Simulation summary

Q: What does DD-r2SCAN give for a nearest-neighbor Oᵢ–Oᵢ pair in InGaZnO₄ (P2/m, monoclinic) (ordered cation arrangement, most stable geometry at each charge q) (remark: the pair may not be bound; not checked against measurements)?
A: The relaxation volume for q = +2, EF at the VBM is 24.5 Å^3, the ΔV_rel (q = +2, EF = EC) is 31.9 Å^3, the sensitivity of the defect formation energy to biaxial tensile strain in the (001) plane, charge state +2, electron chemical potential at the VBM is -161 meV/% and the slope of defect formation energy vs. tensile strain, uniaxial stress along [100], charge +2, Fermi level at the valence band edge is -22 meV/%.

Q: What does r2SCAN+rVV10 + transition-state theory with a kT/h prefactor give for a threefold-coordinated Ga atom with one dangling bond and three As neighbours, near the interface between HfO₂ and GaAs(110) (1.0 Å into the GaAs from interface 1, the upper (110) face of GaAs against HfO2, total charge 0, reaction: Ga• + H2 → Ga-H + H) (remark: one path at one site in one model; the H2 is bound to the site; the released atom ends up bonded, not free; the products have a lower arrangement; not checked against measurements)?
A: The log10(k_rev/s⁻¹) with zero-point energy correction at 125 °C is 8.8 and the log10(k_rev/s⁻¹) with zero-point energy correction at 400 °C is 10.7.

Task: estimate the r²SCAN result for wurtzite-structure ZnO containing 4.17 at.% sodium and 4.17 at.% gallium relative to total cations (0 GPa, Zn₄₄Na₂Ga₂O₄₈ quasirandom supercell, single configuration) (remark: not checked against measurements).
Answer: clamped static relative permittivity perpendicular to the c axis 8.68 and low-frequency dielectric constant for E ∥ c, clamped cell 9.56

Q: What does r2SCAN+rVV10 give for N₂H₄ adsorbed on OH-terminated amorphous HfO₂ (6.7 OH nm⁻²) (molecularly adsorbed at 0.84 per nm²) (remark: one small patch, and a learned potential made the glass)?
A: The Bader charge on the adsorbate (net, positive for electron loss) is 0.07 e and the ΔE_vac on adsorption is -0.28 eV.

Q: What does RPBE//r2SCAN+rVV10 give for the reaction In(SCH3)* + CH3SH(g) → In(SCH3)2* + H* (on O) at a top In atom (originally bonded to 5 O) on bare bixbyite In₂O₃(111) surface (surface unit cell of 1.78 nm²) (remark: not checked against measurements; a state may be metastable)?
A: The reaction energy of the ligand's uptake is -0.39 eV.

Q: What does PBE0-D3(BJ)//ωB97X-D3(BJ) give for the gas-phase dissociative electron attachment e⁻ + Sn(vinyl) → Sn⁻ + C2H3 (remark: not checked against measurements)?
A: The minimum energy thermochemically required for the reaction at 0 K is 1.36 eV.

Q: What does HSE06 ΔSCF give for a Si atom (bonded to 3 O at 1.59 to 1.62 Å and 1 Cl at 2.14 Å; bonded to the added Cl; 0.3 Å into the amorphous SiO2 from the interface) at an O vacancy with added Cl (charge +1; 0.6 Å into the amorphous InGaZnO4 from the interface) in a stack of SiO₂ on InGaZnO₄ (both amorphous) (remark: atoms' shifts narrowly missed their lab check; one small model of the interface; includes a wider rearrangement of the stack; the frozen core made Si's shifts 12% too large in test molecules)?
A: The ΔBE(Si 2p) vs. the interior mean of defect-free amorphous SiO₂ is 0.12 eV.

Q: What does r²SCAN give for magnesium-doped wurtzite ZnO (75% of cation sites) (0 GPa, Mg₃₆Zn₁₂O₄₈ quasirandom supercell, single configuration) (remark: not checked against measurements)?
A: The squared thickness-mode coupling factor k_t² is 21.5 %.

Task: estimate the PBE0-D3(BJ)/SMD//B3LYP-D4 result for the aqueous cleavage of the Si-O bond of Si(OH)3-OSO2OH (a cluster model of SiO2 in sulfuric acid) by water (helped by H3PO4) (associative attack at 1 molar etchant, with 3 more water molecules included explicitly) (remark: this method missed its lab check).
Answer: Gibbs free energy barrier at 25 °C (largest rise from the reactants or any preceding minimum) 46.1 kJ/mol and common logarithm of the transition-state theory (TST) rate per bond per second in 1 molar etchant at 25 °C 4.7

Q: What does r²SCAN give for a Zn atom (bonded to 4 O; 1.74 Å from the defect) at an O vacancy (charge +2; the missing O was bonded to 1 In and 3 Zn; nearest metals Zn at 1.7 Å, In at 2.0 Å, Zn at 2.6 Å, Zn at 3.1 Å and Zn at 3.2 Å) in amorphous In-Zn oxide (In:Zn = 1:3) (remark: not checked against measurements; a learned potential made the glass; without the cell's charged background, about 0.2 eV higher per unit of positive charge; with the core hole its sign may differ)?
A: The Zn 1s BE shift (initial state only) vs. mean Zn BE of the defect-free film is 0.06 eV and the initial-state chemical shift of the Zn 1s XPS binding energy from the same atom's defect-free value is -0.22 eV.

Task: estimate the PBE0-D3(BJ) on r2SCAN+rVV10 geometries result for the reaction Si-C + NH3 → Si-NH2 + H-C of one molecule with one Si-C bond in SiBCN (amorphous, 8 at% H, model formula Si₂₈B₂₄N₅₄C₈H₁₀) (one bond chosen as representative, 1.81 Å long, coordination 2 N + 2 C at the attacked Si and 2 B + 2 Si at the leaving C, angles to the bond at that C 81°, 104°, 132°) (remark: not checked against measurements; the glass is a bond-switching model; this glass's gap and easiest reactions may be those of defects).
Answer: pre-reactive complex energy relative to the separated reactants (free molecule and empty glass) -0.72 eV

Q: What does r²SCAN give for interstitial H in amorphous In-Ga-Zn oxide (In:Ga:Zn = 1:3:2) (charge +1, as a hydroxyl whose O is bonded to Zn at 2.01 Å, In at 2.21 Å, Zn at 2.23 Å, with the next O 2.17 Å from H) (remark: a learned potential made the glass; this method's wavenumbers just missed their lab check)?
A: The harmonic wavenumber of the O–H stretching mode is 3660 cm⁻¹, the O–H bond distance is 0.971 angstrom and the Bader atomic charge of H is 0.58 e.

Q: What does B2GP-PLYP-D3(BJ)//ωB97X-D3(BJ) give for gaseous SiH3(Me-amd) (name: (N,N'-dimethylacetamidinato)silane) (remark: not checked against measurements; the ion is at best metastable)?
A: The anion VDE is 0.65 eV.

Task: estimate the r2SCAN+rVV10//rev-vdW-DF2 result for the dissociation of SiBr₄* into SiBr₃* and Br* on Si-terminated hexagonal MoSi₂(101̄1) (remark: the same calculation in rev-vdW-DF2 missed its lab check; the surface itself rearranges).
Answer: Ea from the adsorbed reactant 0.68 eV and apparent activation energy relative to the gas-phase reactant 0.13 eV

Task: estimate the r2SCAN+rVV10 result for the reaction O-H* + Ru(tmm)(CO)3 → O-Ru(CO)3(tmm·H)* (Ru(tmm)(CO)3 = tricarbonyl(trimethylenemethane)ruthenium) at a full inhibitor layer of pyridine (bound by pyridine + H* → C5H6N*; 1.4 per nm²) on amorphous TiO₂ with 4.1 OH/nm² (1.46 nm² surface unit cell) (remark: not checked against measurements; one patch of a glass that a learned potential made; the reference layer relaxed to a lower form).
Answer: reaction energy from the separated reactants to the adsorbed products -0.50 eV

Task: estimate the r2SCAN+rVV10 result for the reaction Si-O + H2O → Si-OH + H-O of one molecule with one Si-O bond in densified amorphous SiO₂ network (a single typical 1.63 Å bond between the attacked Si (bound to 4 O) and the leaving O (bound to 2 Si, bond angle 131°)) (remark: this method missed its lab check on reaction energies; the glass is a bond-switching model; the attacked bond doesn't fully break).
Answer: change in Gibbs free energy on reaction at 1 bar per gaseous species and 25 °C 1.28 eV, change in Gibbs free energy on reaction at 1 bar per gaseous species and 400 °C 1.93 eV and change in Gibbs free energy on reaction at 1 bar per gaseous species and 900 °C 2.76 eV

Q: What does r2SCAN on HSE06 geometries give for V_Al in AlN (charge 0, spin 3/2, about C3v symmetry, nucleus: N with 3 Al at 1.86 Å, 3.36 Å from the atom with the most spin)?
A: The CQ(¹⁴N) is 3.58 MHz and the spin density integrated over the atom's Voronoi cell is 0.550 electrons.

Q: What does ωB97M-V//r2SCAN+rVV10 give for the reaction Ru(PhEt)(Et-chd) → Ru(PhEt)* + Et-chd (Ru(PhEt)(Et-chd) = (1-ethyl-1,4-cyclohexadiene)(ethylbenzene)ruthenium) on amorphous Al2O3 with 7.2 OH per nm² (1.11 nm² cell) (remark: not checked against measurements; one patch of a glass that a learned potential made; the slab has a lower form)?
A: The ΔEr for non-interacting reactants going to non-interacting products is 1.49 eV.

Task: estimate the PBEsol result for oxygen atoms inserted at random interstitial positions in RuAl (Pm3̄m, cubic) (concentration of 6.1 per 100 host sites).
Answer: minimum O–O nearest-neighbor distance 2.61 angstrom, minimum interatomic distance r_min for O-Al pairs 1.79 angstrom, minimum interatomic distance r_min for O-Ru pairs 1.96 angstrom, minimum Al–Al nearest-neighbor distance 2.50 angstrom, minimum interatomic distance r_min for Al-Ru pairs 2.40 angstrom and minimum Ru–Ru nearest-neighbor distance 2.61 angstrom

Q: What does r²SCAN give for fcc Ir symmetric tilt Σ5 (210)/[001] GB with Th solute (0.83 nm² per solute atom) (remark: not checked against measurements; the fracture surfaces are metastable)?
A: The solute segregation energy at the fracture surface, lowest-energy site of both surfaces, relative to a substitutional site in bulk Ir (negative means attraction to the surface) is -5.50 eV.

Task: estimate the transition-state theory on optB88-vdW//r2SCAN+rVV10 result for bis(cyclopentadienyl)dihydridomolybdenum adsorbed on TiN(111) with θ(O) = 1 at the next N sites and θ(H) = 1/3 on top of the O (A = 0.93 nm², P = 10 Pa) (remark: not checked against measurements).
Answer: log10 of the equilibrium fractional coverage of the molecular (non-dissociated) precursor state at 250 °C, ignoring its reactions -3.2

Task: estimate the ωB97X-D3(BJ) result for gaseous Ir(CO)4⁻ (singlet, anion of: tetracarbonyliridium).
Answer: zero point energy (ZPE) 0.870 eV

Task: estimate the ωB97M-V//ωB97X-D3(BJ) result for gas-phase cleavage of the parent ion CCl₂⁺ into the fragment ion CCl⁺ and atomic Cl (remark: not checked against measurements).
Answer: dissociation energy at 0 K 2.98 eV

Task: estimate the PBEsol result for Ba-doped tetragonal (P42/nmc) Hf₀.₅Zr₀.₅O₂ with Ba on 6.25% of cation sites and compensating vacancies on 3.12% of O sites (Hf₁₅Zr₁₅Ba₂O₆₂ SQS supercell, one configuration, matched to the polar phase's (111) plane at -2% biaxial strain, own lowest-energy orientation) (remark: not checked against measurements; the tetragonal cell is distorted, and is tetragonal only on average).
Answer: shortest cell edge in the pseudocubic setting 5.100 angstrom, median of the three pseudocubic lattice parameters 5.113 angstrom and longest cell edge in the pseudocubic setting 5.200 angstrom

Q: What does DD-RSH-CAM give for Na_Ga in GaAl₇N₈ (Cm, monoclinic) (alloy with an ordered atomic arrangement) (remark: this charge state isn't settled)?
A: The dNN(Na–N) at q = +1 is 2.19 angstrom, the off-centre displacement of the Na atom at charge +1 is 0.11 angstrom, the dNN(Na–N) at q = -1 is 2.15 angstrom, the off-centre displacement of the Na atom at charge -1 is 0.03 angstrom, the dNN(Na–N) at q = -2 is 2.16 angstrom and the off-centre displacement of the Na atom at charge -2 is 0.01 angstrom.

Task: estimate the rev-vdW-DF2 result for SiH3SiHSiH3 adsorbed on Si-terminated PtSi(011) (axes b < a < c) (remark: this method missed its lab check).
Answer: energy of formation from SiH₄(g) and H₂(g) -1.16 eV

Q: What does r2SCAN+rVV10 on rescaled rev-vdW-DF2 geometries give for a substitutional W impurity at a lattice site 2.2 Å beneath the (0001) surface of Ti (remark: the same calculation in rev-vdW-DF2 missed its lab check on pure metals; magnetic, but relaxed without spin; reference state: magnetic, but relaxed without spin)?
A: The segregation energy ΔE_seg referenced to a like site 4.5 Å beneath the surface (negative values favour this site) is -0.10 eV.

Q: What does rev-vdW-DF2 give for HCO adsorbed on Co/Si-terminated CoSi(100) (remark: some starts fell apart, so it may be short-lived)?
A: The closest C(ads)–Co(surf) contact is 1.81 angstrom, the closest C(ads)–Si(surf) contact is 2.37 angstrom, the closest O(ads)–Si(surf) contact is 1.81 angstrom, the length of the C–H bond in the adsorbed state is 1.11 angstrom and the length of the C–O bond in the adsorbed state is 1.31 angstrom.

Task: estimate the HSE06 + one-dimensional multiphonon theory result for Ag on Si's site next to interstitial H in diamond cubic Si (Fd-3m) (net spin 2 μB at charge 0 and 1 μB at charge -1) (remark: the spin is unsure; from an extrapolated curve; such values missed their lab check badly, and real capture can be far faster).
Answer: direct multiphonon-emission cross section for conduction-band electron capture at 300 K, q = 0 1.3e-17 cm², direct multiphonon-emission cross section for conduction-band electron capture at 150 K, q = 0 6.4e-19 cm², direct multiphonon-emission cross section for conduction-band electron capture at 450 K, q = 0 5.5e-17 cm², Cn (300 K, direct multiphonon capture, defect charge q = 0 before capture) 2.7e-10 cm³/s and Eσ for electron capture near 300 K, initial charge state q = 0 0.10 eV

Q: What does scalar-relativistic r2SCAN give for an isolated pair of neutral V and Co atoms (lowest electronic state found, positive if the Co end is positive)?
A: The dipole moment μ at an interatomic distance of 0.5 Å is -1.03 D, the dipole moment μ at an interatomic distance of 0.6 Å is -2.23 D, the dipole moment μ at an interatomic distance of 0.7 Å is -2.72 D, the dipole moment μ at an interatomic distance of 0.8 Å is -2.91 D, the dipole moment μ at an interatomic distance of 0.9 Å is -2.63 D and the dipole moment μ at an interatomic distance of 1 Å is -2.62 D.

Task: estimate the LDA on r2SCAN+rVV10 geometries result for an unsupported (1̄11) nanosheet comprising 6 cationic layers of m-Hf₀.₅Zr₀.₅O₂ (P21/c) (Hf and Zr in alternate planes, bare, doped with 1 Si for Hf per 44 Å² cell, dopants in the outermost cation layer) (remark: the same calculation in r2SCAN+rVV10 missed its lab check).
Answer: E_seg (vs. middle of the slab, negative = favorable) -1.105 eV per Si

Q: What does r2SCAN-D4//ωB97X-D3(BJ) give for the dissociation of an isolated PH₂I molecule into PH₂ and I⁻ upon capture of a free electron (remark: not checked against measurements)?
A: The minimum energy thermochemically required for the reaction at 0 K is -0.92 eV.